Computed values

[r2SCAN+rVV10 with HSE06 band edges] LaS (100) contact on GaAs (110) (remark: this method failed a lab check: a barrier's change between two metals on one substrate): n-type Schottky barrier = 0.77 eV, p-type Schottky barrier = 0.54 eV
[r2SCAN] antimony replacing germanium at the interface between NiGe(010) and Ge(001), 2D concentration of 1.55×10¹⁴ atoms per cm² (remark: the Fermi level reaches a band edge; a lone dopant may differ; an idealized interface; this method failed its lab check): electron injection barrier at the contact = 0.20 eV, valence-band Schottky barrier = 0.16 eV
[r2SCAN+rVV10 with HSE06 band edges] SrTiO3 (110)/AlF3 (10-14) interface: Ev(film) - Ev(substrate) = 3.36 eV, Ec(film) - Ec(substrate) = -4.05 eV
[r2SCAN] La3In contact to Ge (111): interface energy E_int = -1.99 J m⁻²